Formula & Symmetry & Case & Functional & Result & expt. \\
\hline
LuPaPt2 & Pmc21 & - & r2SCAN & density 15.45 g/cm3; energy relative to the most stable decomposition products 18 meV per atom; atomization energy per atom 6.73 eV/atom; N(E$_F$) 0.82 per eV per atom & - \\
ThSc2Hf6 & C2/m & no spin & r2SCAN & density 10.84 g/cm3; atomization energy per atom 5.73 eV/atom; N(E$_F$) 0.855 per eV per atom & - \\
PNH3Cl3 & P21/m & - & r2SCAN+rVV10 & density 2.01 g/cm3; energy relative to the most stable decomposition products 104 meV per atom; atomization energy per atom 3.06 eV/atom & - \\
rock-salt RaS & - & - & PBE & density 5.89 g/cm3; atomization energy per atom 4.16 eV/atom & density 6.03 g/cm³ \\
Mn$_4$Ni$_3$As$_4$ & P$\bar{4}$3m, No. 215 & - & r2SCAN & density 6.84 g/cm3; energy relative to the most stable decomposition products -11 meV per atom; atomization energy per atom 3.92 eV/atom; N(E$_F$) 0.32 per eV per atom & - \\
LiCdInF$_6$ & P$\bar{3}$1c, No. 163 & - & r2SCAN & density 4.93 g/cm3; energy relative to the most stable decomposition products 90 meV per atom; atomization energy per atom 3.85 eV/atom & - \\
LaHCl2 & P63/mmc & - & r2SCAN+rVV10 & density 3.87 g/cm3; energy relative to the most stable decomposition products -9 meV per atom; atomization energy per atom 4.46 eV/atom & - \\
Na4FeO3 & Pmmn & - & r2SCAN & density 2.46 g/cm3; atomization energy per atom 3.59 eV/atom & Na4FeO3 (Cc): density 2.75 g/cm³ (single crystal) \\
Pd$_5$In$_4$ & P$\bar{3}$m1, No. 164 & - & r2SCAN & density 10.64 g/cm3; energy relative to the most stable decomposition products 49 meV per atom; atomization energy per atom 3.88 eV/atom; N(E$_F$) 0.35 per eV per atom & - \\
RbVF$_4$ & Cmcm, No. 63 & - & r2SCAN+U & density 3.58 g/cm3; energy relative to the most stable decomposition products 7 meV per atom & - \\
Na$_3$GdI$_6$ & C2, No. 5 & - & r2SCAN+rVV10 & density 4.35 g/cm3; energy relative to the most stable decomposition products 8 meV per atom; atomization energy per atom 3.15 eV/atom & - \\
RaCdSnTe$_4$ & I$\bar{4}$, No. 82 & - & r2SCAN & density 5.58 g/cm3; energy relative to the most stable decomposition products 22 meV per atom; atomization energy per atom 2.95 eV/atom & - \\